Simulation summary

At the rev-vdW-DF2 level, the band of the antisymmetric Si-O stretch of O bonded to two Si (one mode per cell) at the reacting site before the step O-SiMe3* + MoO2Cl2 → O-MoO2Cl* + SiMe3Cl (earlier: SiMe3(NMe2) binds at O-H and loses NMe2 as HNMe2) on α-cristobalite SiO2(101) with 4.9 single silanols per nm² (1.6 nm² cell) (remark: such values missed their lab check in r2SCAN+rVV10) shows a harmonic wavenumber of 1042 cm-1.